DFT results

compound & space group & system & method & remark & work function Φ [eV] \\
\hline
TaMoS$_2$Te$_2$ & - & W$_{\mathrm{Ta}}$ center in a sheet, 1 out of 6 & rev-vdW-DF2 & doubtful & 4.9 \\
Hf$_4$AuGeN$_2$ & #187 & (11$\bar{2}$0) surface plane, d$_{slab}$ = 8.0 Å & DFT-HSE06 & - & 3.5 \\
Nb5Sn & Cmmm & (100) surface, 9.2 Å film & HSE03 & - & 4.7 \\
Au$_3$AgIn$_5$ & #119 & (100) surface plane, d$_{slab}$ = 9.2 Å & WC & - & 4.1 \\
full-Heusler ScPd$_2$Sn & - & (110) surface plane, d$_{slab}$ = 11.5 Å & r2SCAN-L & - & 3.9 \\
Mg4AuZn3 & R-3m & (10-10) surface, 4.0 Å film & DFT-r2SCAN & - & 3.6 \\
SrPt$_4$Ga$_2$ & #136 & (001) surface plane, d$_{slab}$ = 6.0 Å & r2SCAN+SOC & - & 4.2 \\
Mg$_4$Rh$_3$Cu & #139 & (100) surface plane, d$_{slab}$ = 4.4 Å & DFT-r2SCAN & - & 3.9 \\
titanium(I) fluoride & #166 & nanosheet, 1L & HISS & - & 3.8 \\
Au$_2$Ag$_3$In$_2$ & #12 & (001) surface plane, d$_{slab}$ = 13.1 Å & r2SCAN+SOC & - & 4.2 \\
ScNbB3 & Cmcm & (001) surface, 7.8 Å film & DFT-PBEsol & - & 3.8 \\
Ti$_2$GaN & #160 & (11$\bar{2}$0) surface plane, d$_{slab}$ = 5.9 Å & DFT (LDA) & - & 3.3 \\
MgZrCo & #63 & (110) surface plane, d$_{slab}$ = 12.4 Å & DFT-HSE06 & - & 2.8 \\
Sc$_2$Cu$_2$Sn & #65 & (110) surface plane, d$_{slab}$ = 3.9 Å & DFT (LDA) & - & 3.8 \\
ordered Zr$_{0.8}$Ti$_{0.2}$N & #87 & (110) surface plane, d$_{slab}$ = 15.1 Å & HSE03 & - & 2.2 \\
MgAuSb & #216 & (110) surface plane, d$_{slab}$ = 13.7 Å & DFT (LDA) & - & 4.3 \\